Relaxed structures from a DFT study of Ga on Al's site near the interface of Al2O3 on cation-terminated In0.5Ga0.5As(001)

They can include metastable forms and reference structures, such as a clean host or a free molecule. Learned potentials proposed many of the starting structures, and made any amorphous part.

A periodic cell (Al115As96Ga57H4In56O196), relaxed in HSE06:
524
Lattice="11.849 11.7451 0 -11.849 11.7451 0 0.4268 0.5867 31.418" pbc="T T T"
In -5.288 5.665 0.022
In -5.394 17.482 0.037
Ga -2.765 3.131 0.063
O -3.975 10.597 0.13
In -11.317 11.842 0.097
Ga 2.686 3.338 0.244
O 1.878 10.259 0.16
O 7.939 10.627 0.157
Ga -2.877 14.969 0.237
In -0.383 6.633 0.259
In -0.459 18.414 0.286
Ga 3.039 15.031 0.405
In -5.703 11.807 0.46
In 6.163 11.818 0.475
Ga -8.901 9.146 0.848
Ga -2.845 9.293 0.832
Ga 3.078 9.119 0.935
Ga 8.996 9.291 0.885
As 4.385 4.78 1.542
As -1.569 4.727 1.627
As 4.552 16.558 1.644
As 7.694 13.55 1.673
As -4.292 13.581 1.74
As -1.569 16.508 1.7
As -4.271 7.487 1.752
As -1.255 10.846 1.787
As -10.129 13.429 1.834
As 1.739 13.451 1.807
As -4.284 19.228 1.791
As 1.568 19.204 1.828
As 1.579 7.471 1.858
As 10.602 10.772 1.909
As -7.402 10.623 2.009
As 4.547 10.621 2.083
In 0.067 3.239 3.105
In -5.963 15.044 3.132
In 0.1 14.979 3.099
In 6.039 15.017 3.145
Ga -2.903 6.097 3.248
Ga 3.096 6.089 3.23
In 0.123 9.179 3.246
Ga -2.802 12.142 3.185
Ga 9.071 12.115 3.246
Ga 3.134 17.851 3.234
In -5.807 8.98 3.282
Ga -2.913 17.852 3.295
In 0.136 20.854 3.337
In 6.084 8.971 3.365
Ga -8.813 12.099 3.408
Ga 3.041 12.107 3.376
As -1.496 7.631 4.65
As -4.165 10.554 4.613
As 1.721 16.384 4.649
As -1.492 1.86 4.724
As 1.7 4.624 4.66
As -4.243 4.657 4.731
As 7.704 10.556 4.682
As -1.502 13.606 4.69
As 4.505 13.556 4.72
As -4.306 16.391 4.706
As -1.506 19.35 4.719
As -7.466 7.625 4.75
As 4.368 7.602 4.751
As -10.127 10.552 4.812
As 1.718 10.563 4.779
As -7.388 13.558 4.759
In 0.123 6.162 6.102
Ga -2.852 9.091 6.135
In -5.769 12.004 6.12
In 6.071 12.012 6.142
In 0.074 12.075 6.138
In 0.139 17.878 6.131
In 0.076 0.324 6.167
Ga -2.865 3.245 6.222
Ga 3.043 3.222 6.205
In 6.006 6.149 6.187
In -5.829 6.151 6.173
Ga 3.055 9.098 6.234
Ga 9.012 9.097 6.192
Ga -2.891 14.983 6.184
Ga 3.085 14.971 6.171
Ga -8.775 9.1 6.258
As -1.47 4.723 7.633
As -4.23 7.642 7.622
As 1.678 7.61 7.648
As 7.611 7.634 7.638
As -7.378 10.585 7.65
As -1.501 10.574 7.607
As 4.456 10.577 7.642
As 10.361 10.576 7.649
As -4.225 13.479 7.644
As 1.698 13.506 7.626
As -1.489 16.445 7.622
As 4.429 16.439 7.649
As 1.685 1.753 7.663
As 4.414 4.689 7.659
As 7.628 13.484 7.659
As 1.688 19.352 7.659
In 0.089 3.23 9.118
Ga -2.851 6.178 9.088
Ga 3.054 6.154 9.111
In -5.82 9.091 9.118
In 0.071 9.097 9.084
In 6.017 9.093 9.119
Ga -8.778 12.033 9.11
Ga -2.854 12.016 9.107
Ga 3.063 12.037 9.093
Ga 8.992 12.022 9.127
In -5.827 14.959 9.1
In 0.093 14.963 9.097
In 6.027 14.967 9.106
Ga -2.852 17.912 9.088
Ga 3.065 17.893 9.112
In 0.085 20.833 9.106
As 1.669 10.565 10.545
As -4.217 4.711 10.557
As 1.675 4.715 10.579
As -1.493 7.619 10.582
As 4.433 7.598 10.58
As -4.219 10.547 10.582
As 7.623 10.546 10.585
As -10.17 10.562 10.56
As -7.422 13.507 10.579
As -1.486 13.484 10.579
As 4.422 13.508 10.569
As 10.359 13.492 10.594
As -4.22 16.446 10.554
As 1.673 16.453 10.567
As 4.441 19.341 10.579
As -1.493 19.354 10.584
Ga -2.854 3.249 12.025
Ga 3.043 3.244 12.012
Ga -2.876 9.057 12.045
Ga 3.012 9.06 11.978
Ga 8.97 9.053 12.042
In -5.789 12.058 12.025
In 6.052 12.062 12.022
Ga -2.849 14.986 12.017
Ga 3.041 14.987 12.006
Ga 3.02 20.799 11.985
In -5.79 6.159 12.074
In 0.099 6.167 12.083
In 6.056 6.156 12.066
In 0.098 12.013 12.067
In 11.949 12.014 12.071
In 0.103 17.903 12.081
As -7.438 10.525 13.365
As 4.404 10.529 13.362
As 1.662 1.827 13.492
As -1.48 4.67 13.547
As 4.43 4.676 13.492
As -1.52 10.51 13.504
As 10.325 10.509 13.5
As -4.213 13.563 13.492
As 1.661 13.571 13.488
As 7.627 13.566 13.492
As -1.477 16.407 13.545
As 4.427 16.419 13.49
As -4.189 7.595 13.585
As 1.673 7.658 13.556
As -4.191 19.336 13.58
As 1.674 19.397 13.555
Ga -8.766 12.027 14.764
Ga 3.079 12.03 14.766
Ga 3.061 6.132 14.943
In -5.856 9.149 14.89
In 5.989 9.148 14.881
Ga -2.854 12.05 14.902
Ga 8.988 12.05 14.897
Ga 3.062 17.875 14.945
In -5.868 14.953 14.998
In 5.978 14.956 15.001
In 0.086 3.237 15.089
Ga -2.819 6.081 15.078
In -0.035 9.01 15.057
In 0.091 14.979 15.091
Ga -2.82 17.82 15.072
In -0.036 20.754 15.051
As -10.25 10.714 16.213
As 1.601 10.715 16.219
As -4.393 10.773 16.311
As 7.447 10.773 16.307
As -7.325 13.234 16.333
As 4.517 13.24 16.338
As 4.509 7.581 16.378
As 4.509 19.325 16.381
As 1.767 4.712 16.49
As -1.471 13.359 16.492
As 10.367 13.364 16.486
As -4.2 16.294 16.528
As 7.645 16.298 16.529
As 1.766 16.458 16.495
As -1.448 7.456 16.681
As -1.453 19.201 16.674
Ga 2.903 9.064 17.408
Ga 2.899 20.807 17.405
Ga -3.087 9.116 17.497
Ga 8.753 9.115 17.49
Ga -8.773 14.66 17.631
Ga 3.076 14.666 17.643
In -5.432 6.452 17.798
In -5.432 18.195 17.79
In 0.411 0.513 17.994
In 0.421 12.255 18.011
Ga -2.972 14.579 18.011
Ga 8.863 14.578 18.011
O 1.538 8.007 18.153
O 1.531 19.753 18.154
In 0.503 6.196 18.303
In -5.746 12.149 18.279
In 6.088 12.145 18.278
In 0.492 17.944 18.3
O -4.463 8.164 18.39
O 7.383 8.161 18.389
O 1.622 2.129 18.581
O 1.624 13.877 18.592
O -3.987 13.247 18.932
O 7.838 13.252 18.931
O -7.503 15.081 18.942
H -2.222 3.714 19.041
O 4.346 15.085 18.957
H -2.208 15.467 19.035
O -9.013 10.025 19.083
O 2.832 10.03 19.087
O -3.084 10.164 19.12
O 8.759 10.16 19.113
O 3.376 6.014 19.509
O 3.378 17.764 19.525
Al 1.375 8.993 19.583
O -7.482 12.454 19.593
O 4.362 12.452 19.608
Al 1.375 20.739 19.584
O -6.098 10.262 19.671
O 5.745 10.257 19.671
O 0.725 4.622 19.761
Al 4.59 4.84 19.786
Al -4.612 9.3 19.754
O -0.323 9.339 19.829
Al 7.233 9.297 19.753
O 0.724 16.371 19.762
Al 4.59 16.589 19.802
O -5.77 17.577 19.779
O 6.081 17.577 19.787
O -0.318 21.094 19.848
O -0.174 11.766 19.936
O 11.654 11.774 19.914
Al 1.168 2.96 20.068
Al -1.635 10.636 20.123
Al 10.204 10.639 20.115
Al -7.785 10.797 20.133
Al 4.061 10.793 20.143
Al 1.17 14.71 20.078
O -0.039 6.955 20.455
O -0.044 18.708 20.459
Al -7.448 13.999 20.568
Al 4.391 14 20.58
Al 8.028 13.229 20.749
O -0.36 2.499 20.829
Al -3.801 13.229 20.751
O -0.351 14.243 20.848
O 2.297 8.322 20.933
O -5.544 13.958 20.898
O 6.289 13.965 20.916
O 2.292 20.071 20.939
Al 3.109 6.805 20.991
Al 3.112 18.559 21.004
O 2.624 2.929 21.075
O -2.239 12.235 21.116
O 9.592 12.237 21.1
O 2.625 14.684 21.082
Al 0.463 5.509 21.244
O -4.63 8.213 21.189
O 7.211 8.209 21.191
Al 0.472 17.264 21.24
Al 6.22 6.708 21.347
Al -0.816 8.333 21.321
Al -0.815 20.09 21.332
Al -5.619 6.712 21.353
O -2.225 9.533 21.4
O -7.072 15.769 21.368
O 4.767 15.781 21.392
O -2.239 21.282 21.398
O -3.245 14.844 21.507
O 8.585 14.842 21.51
Al -0.382 12.572 21.614
Al 11.451 12.575 21.596
O -8.637 10.638 21.778
O 3.213 10.627 21.796
Al -1.534 3.275 21.947
O 7.368 11.942 21.919
O -4.463 11.952 21.93
Al -5.112 15.441 21.9
Al 6.739 15.443 21.928
O 2.134 5.653 21.983
O 4.571 6.907 21.968
Al -1.52 15.026 21.964
O 2.134 17.41 21.998
O 4.578 18.654 21.976
O -0.892 4.907 22.224
O -7.515 12.951 22.167
O 4.32 12.955 22.182
O -0.866 16.659 22.239
Al 3.085 4.073 22.422
O -10.583 12.675 22.372
O 1.271 12.682 22.404
Al 3.104 15.832 22.429
O -4.892 17.187 22.351
O 6.941 17.193 22.373
Al 2.187 21.009 22.45
O -1.926 7.387 22.457
Al -3.32 8.557 22.485
O 0.369 9.04 22.496
Al 2.184 9.244 22.453
O -1.932 19.137 22.455
Al -3.331 20.295 22.484
O 0.369 20.783 22.522
Al -5.835 12.849 22.598
Al 6.004 12.845 22.6
Al -2.825 11.507 22.807
Al 9.015 11.486 22.783
Al -8.956 12.119 22.802
Al 2.892 12.11 22.82
O -0.938 11.441 23.019
O 10.9 11.429 22.983
O -0.824 2.339 23.273
O -0.802 14.105 23.301
O -5.301 14.454 23.349
O 6.538 14.442 23.37
Al -1.592 6.016 23.483
Al -1.557 17.785 23.487
O 1.621 3.735 23.583
O 2.905 8.071 23.596
O 8.578 9.962 23.65
O 1.653 15.492 23.586
O 2.955 19.874 23.592
O 4.179 4.729 23.686
O -3.266 9.975 23.652
O 4.184 16.488 23.73
Al 1.038 2.057 23.776
Al 3.833 6.535 23.78
O -4.191 7.7 23.824
Al -0.023 10.192 23.795
Al 1.066 13.814 23.818
Al 3.888 18.325 23.793
O -4.206 19.43 23.833
Al -0.017 21.967 23.8
O -2.954 12.926 23.95
O 8.881 12.89 23.938
Al -4.571 17.736 24.045
O 1.815 22.078 24.042
Al -4.636 6.026 24.08
O 1.808 10.294 24.055
O -2.924 5.194 24.266
O -2.878 16.936 24.259
O -0.11 6.329 24.432
O -5.635 12.221 24.371
O 6.198 12.202 24.361
O -9.037 13.021 24.351
O 2.801 12.999 24.379
O -0.079 18.128 24.422
Al -4.468 13.534 24.566
Al 7.378 13.496 24.573
Al 1.233 16.902 24.635
Al 1.186 5.094 24.697
O 5.332 6.786 24.685
O 5.374 18.623 24.679
Al 10.319 13.441 24.922
Al -1.505 13.485 24.932
Al -3.635 8.944 25.082
Al 2.404 8.925 25.063
Al 8.207 8.947 25.086
Al 2.434 20.719 25.052
O 0.251 1.45 25.23
O 2.637 5.922 25.214
O -0.838 9.506 25.188
Al -6.783 16.363 25.222
O -5.025 16.517 25.249
O 6.778 16.502 25.247
O 2.646 17.792 25.173
O -0.817 21.32 25.226
O 0.272 13.311 25.313
Al 5.051 16.242 25.256
O 6.379 9.54 25.364
O -5.455 9.56 25.398
O -2.378 7.555 25.586
O -2.343 19.328 25.556
Al -3.33 4.145 25.727
Al -0.462 7.727 25.69
Al -3.282 15.913 25.743
Al -0.428 19.527 25.693
O -1.616 3.371 25.817
Al 5.43 8.142 25.835
Al -5.743 11.237 25.841
Al 6.099 11.219 25.826
Al -6.412 8.176 25.891
Al 3.671 13.117 25.919
Al -8.137 13.196 25.872
O -1.569 15.166 25.86
O 7.846 14.247 26.032
O -3.956 14.262 26.032
O 4.554 14.701 26.041
O -7.204 14.754 25.957
O 1.239 8.272 26.178
O 3.748 8.666 26.151
O 1.134 16.106 26.22
O 1.262 20.099 26.178
O 3.757 20.522 26.182
O 1.051 4.266 26.27
O -2.063 12.259 26.273
O 9.753 12.255 26.288
O 4.575 11.718 26.515
O -7.238 11.813 26.538
O -3.228 9.722 26.672
O 8.599 9.706 26.688
Al -1.539 10.494 26.653
Al 10.294 10.52 26.691
Al 0.762 1.048 26.827
O 4.519 17.074 26.835
O 4.543 5.342 26.861
O 0.257 11.116 26.904
Al 0.675 12.767 26.914
Al 2.648 17.005 26.901
Al 2.63 5.05 26.966
Al -0.405 3.663 27.091
O -0.718 6.521 27.052
Al -2.486 6.637 27.082
O -5.263 7.456 27.081
O 6.577 7.509 27.072
O -9.43 13.208 27.118
Al -0.264 15.445 27.065
O -0.701 18.299 27.051
Al -2.465 18.431 27.061
O 0.251 22.929 27.063
O -4.876 12.046 27.203
O 6.962 12.015 27.201
O 2.371 13.115 27.17
O -3.207 5.057 27.278
Al -3.384 13.006 27.314
O -3.163 16.842 27.283
Al 8.45 13.036 27.383
Al 2.668 7.97 27.53
Al 2.635 19.908 27.565
Al -6.993 15.42 27.723
Al 4.726 15.317 27.816
O -0.273 2.062 27.869
O 1.939 6.376 27.93
O -0.3 13.864 27.921
O 1.928 18.293 27.924
Al -4.178 8.864 28.027
Al 7.601 8.874 28.034
Al 5.6 6.368 28.117
Al 5.581 18.047 28.094
O 3.109 3.785 28.178
O -0.979 9.448 28.155
O 2.999 15.764 28.239
O -1.012 21.204 28.207
Al 0.579 10.187 28.332
Al 0.285 6.193 28.436
O 4.2 7.504 28.37
O 5.991 9.784 28.434
Al 5.479 11.842 28.391
Al -6.401 12.132 28.356
Al 0.292 17.998 28.443
O 4.189 19.308 28.357
O -2.964 7.493 28.483
O -5.751 9.687 28.455
O 4.77 13.689 28.483
O -6.909 13.855 28.467
O 8.626 14.412 28.531
O -3.207 14.497 28.492
O 6.147 16.304 28.493
O -5.632 16.414 28.502
O -2.992 19.244 28.466
O 2.051 9.25 28.614
Al 0.394 22.15 28.602
O -0.07 4.482 28.682
Al -8.745 13.695 28.747
Al 7.908 15.957 28.729
O 0.235 16.244 28.672
O 2 21.298 28.666
O -2.555 12.149 28.84
O 9.299 12.09 28.843
Al 3.109 13.128 28.799
Al -3.905 16.092 28.764
O -8.092 11.907 29.144
O 3.802 11.553 29.167
Ga -1.652 13.714 29.239
Al 10.687 13.086 29.253
Al -6.631 8.533 29.41
Al -1.803 8.506 29.436
Al 5.098 8.611 29.412
O 8.424 9.548 29.495
O -3.328 9.58 29.462
O 1.036 11.36 29.533
Al 1.74 15.598 29.517
Al -1.872 20.249 29.451
O -5.681 7.064 29.741
O -0.358 7.204 29.661
O 6.196 7.216 29.733
O -0.42 18.931 29.686
O -0.021 23.479 29.741
Al -8.782 10.479 29.758
Al -3.721 11.216 29.788
Al 8.15 11.207 29.826
O -5.29 12.061 29.824
O 1.74 2.117 29.909
Al 2.691 10.408 29.885
O 6.575 12.024 29.857
O 1.96 13.878 29.894
Al 0.662 3.526 30.019
O -3.567 4.75 30.435
O -0.947 2.666 30.541
O -3.608 16.569 30.483
O 4.016 9.255 30.598
O -7.648 9.357 30.563
H -7.7 15.026 30.681
O -1.269 14.405 30.831
O 2.126 16.503 30.929
H 4.531 14.789 30.993
O 1.505 4.638 31.064
O -1.377 8.81 31.164
O -9.66 10.773 31.245
O -1.41 20.579 31.167
In 1.005 12.493 31.39
